formula	space group	theory	remark	lowest direct QP gap from one-shot GW starting from r2SCAN [eV]	energy of the minimum direct gap above E_g in r²SCAN-based G₀W₀ [eV]
barium lutetium tantalate	Fm3̄m	G₀W₀@r²SCAN	-	5.56	0.03
Ho2CdS4	Fd-3m	G₀W₀@r²SCAN	4f levels left out	2.70	0.00
WSBr4	I4	G₀W₀@r²SCAN	-	2.83	0.11